Simulation summary

rhombohedral Cd2Mg3Pt2 (R-3m, #166), on the lattice of Mg3Pt2In2 by DFT (r2SCAN) => mean distance to the nearest neighbour 2.702 Å, mean distance from the Cd site to its 10 nearest neighbours 2.934 Å
CsCuBr3 (I4/mmm), +2.4% uniaxial strain along [001], other dimensions held by hybrid DFT (HSE06) => mean distance to the nearest neighbour 2.635 Å, shortest distance from Br to its first shell of neighbours 2.292 Å, longest distance from Br to its first shell of neighbours 2.350 Å
trigonal BGaP2 (P3m1, #156), +1.6% biaxial strain in the (11-20) plane, other dimensions held by DFT (r2SCAN) => mean distance to the nearest neighbour 2.121 Å, shortest distance from Ga to its first shell of neighbours 2.265 Å, longest distance from Ga to its first shell of neighbours 2.389 Å
cubic Co7W (Fm-3m, #225), +2% biaxial strain in the (001) plane, other dimensions held by DFT (PBEsol) => mean distance to the nearest neighbour 2.511 Å, shortest distance from W to its first shell of neighbours 2.511 Å, longest distance from W to its first shell of neighbours 2.536 Å
rhombohedral BIn4P5 (R3m, #160), on the lattice of Ga4BP5 by DFT (r2SCAN) => mean distance to the nearest neighbour 2.225 Å, mean distance from the In site to its 4 nearest neighbours 2.346 Å
hexagonal Al2CuInO4 (P-6m2, #187), on the lattice of InCuGa2O4 by DFT (r2SCAN) => mean distance to the nearest neighbour 1.987 Å, mean distance from the Al site to its 6 nearest neighbours 1.970 Å
monoclinic HfNi2PdSi4 (Pm, #6), +2.4% uniaxial strain along [001], other dimensions held by DFT (PBEsol) => mean distance to the nearest neighbour 2.367 Å, shortest distance from Pd to its first shell of neighbours 2.483 Å, longest distance from Pd to its first shell of neighbours 3.149 Å
tetragonal ordered InAs0.5P0.5 (P4/mmm, #123), +0.75% shear strain between [001] and [110] by DFT (r2SCAN) => mean distance to the nearest neighbour 2.792 Å, shortest distance from P to its first shell of neighbours 2.792 Å, longest distance from P to its first shell of neighbours 2.811 Å
tetragonal InLuSn2 (P4/nmm, #129), +1.5% shear strain between [110] and [001] by DFT (r2SCAN) => mean distance to the nearest neighbour 3.114 Å, shortest distance from Sn to its first shell of neighbours 3.111 Å, longest distance from Sn to its first shell of neighbours 3.494 Å
orthorhombic CoF2MnO2 (Cmmm, #65), on the lattice of CrMnO2F2 by r²SCAN+rVV10 => mean distance to the nearest neighbour 1.931 Å, mean distance from the Co site to its 6 nearest neighbours 1.972 Å
tetragonal AuCo2Sn (P4/mmm, #123), +2% biaxial strain in the (100) plane, other dimensions held by DFT (PBEsol) => mean distance to the nearest neighbour 2.685 Å, shortest distance from Au to its first shell of neighbours 2.685 Å, longest distance from Au to its first shell of neighbours 2.852 Å
TaFe7 (Fm-3m), on the lattice of TaPd7 by DFT (r2SCAN) => mean distance to the nearest neighbour 2.776 Å, mean distance from the Fe site to its 12 nearest neighbours 2.776 Å
tetragonal CoPt4 (I4/mmm, #139), +1.6% biaxial strain in the (001) plane, other dimensions held by DFT (PBEsol) => mean distance to the nearest neighbour 2.680 Å, shortest distance from Co to its first shell of neighbours 2.624 Å, longest distance from Co to its first shell of neighbours 2.764 Å
tetragonal uranium diantimonide (USb2) (P4/nmm, #129), +1.5% uniaxial strain along [100], other dimensions held by DFT (PBEsol) => mean distance to the nearest neighbour 3.069 Å, shortest distance from Sb to its first shell of neighbours 3.028 Å, longest distance from Sb to its first shell of neighbours 3.223 Å
hexagonal Ge6Ni6V (P6/mmm, #191), on the lattice of HfNi6Ge6 by DFT (PBEsol) => mean distance to the nearest neighbour 2.448 Å, mean distance from the V site to its 20 nearest neighbours 3.029 Å
hexagonal FeGaSnZr6 (P-6, #174), -3% biaxial strain in the (0001) plane, other dimensions held by DFT (r2SCAN) => mean distance to the nearest neighbour 2.716 Å, shortest distance from Sn to its first shell of neighbours 2.970 Å, longest distance from Sn to its first shell of neighbours 3.391 Å